DFT results

gallium phosphide, Au at the Ga position (Au_Ga), charge -1, spin 1/2, about Cs symmetry, nucleus: P with 3 Ga at 2.33 to 2.35 Å and 1 Au at 2.42 Å, with the most spin by DD-PBE0 on HSE06 geometries -> ∫(ρ↑ − ρ↓) dV over the atom's Voronoi cell 0.256 electrons
beta-Si3N4 (space group P63/m), vanadium (V, which isn't a vacancy) on Si's site, charge -2, spin 3/2, about Cs symmetry, nucleus: Si with 4 N at 1.64 to 1.77 Å, 2.98 Å from the atom with the most spin by DD-PBE0 on HSE06 geometries -> ∫(ρ↑ − ρ↓) dV over the atom's Voronoi cell 0.006 electrons
monoclinic HfO2 (space group P21/c), Ta on Hf's site next to Zr on Hf's site, charge -1, spin 1, about C1 symmetry, nucleus: Zr with 7 O at 2.06 to 2.29 Å, part of the defect, 3.33 Å from the atom with the most spin by HSE06 -> ∫(ρ↑ − ρ↓) dV over the atom's Voronoi cell 0.062 electrons, integrated s spin density inside the atomic PAW sphere 0.004 electrons, d-orbital spin population in the atom's PAW sphere 0.045 electrons
A-type lanthanum oxide, O vacancy next to Zr at the La position (V_O–Zr_La), charge 0, spin 1/2, on the O site with 4 La at a mean 2.39 Å, about Cs symmetry, nucleus: Zr with 4 O at 2.06 to 2.24 Å, part of the defect and with the most spin by DD-PBE0 on HSE06 geometries (remark: this charge is never the stable one) -> ∫(ρ↑ − ρ↓) dV over the atom's Voronoi cell 0.125 electrons
gallium arsenide, Ga vacancy next to Te at the As position (V_Ga–Te_As), charge -1, spin 1/2, about Cs symmetry, nucleus: Ga with 4 As at 2.45 to 2.47 Å, 2.45 Å from the atom with the most spin by r²SCAN on HSE06 geometries (remark: sensitive to the k-mesh) -> ∫(ρ↑ − ρ↓) dV over the atom's Voronoi cell 0.008 electrons
4H-silicon carbide, Sc at the Si position next to P at the Si position (Sc_Si–P_Si), 4H polytype, charge +1, spin 1/2, on the quasi-cubic site of Si and the quasi-cubic site of Si, about C1 symmetry, nucleus: P with 4 C at 1.75 to 1.83 Å, part of the defect, 5.14 Å from the atom with the most spin by r²SCAN on HSE06 geometries -> ∫(ρ↑ − ρ↓) dV over the atom's Voronoi cell 0.000 electrons
rutile tin dioxide, Pd at the Sn position (Pd_Sn), charge +1, spin 1/2, about C2v symmetry, nucleus: Sn with 6 O at 2.05 to 2.10 Å, 5.49 Å from the atom with the most spin, mean of 2 alike by HSE06 -> ∫(ρ↑ − ρ↓) dV over the atom's Voronoi cell -0.001 electrons, atomic p spin population ρ_p (PAW sphere) -0.001 electrons
alpha-Al2O3 (space group R-3c), Ga on Al's site next to La on Al's site, charge +1, spin 1/2, about C1 symmetry, nucleus: La with 10 O at 2.14 to 3.04 Å, part of the defect, 4.16 Å from the atom with the most spin by PBEsol on HSE06 geometries -> ∫(ρ↑ − ρ↓) dV over the atom's Voronoi cell 0.035 electrons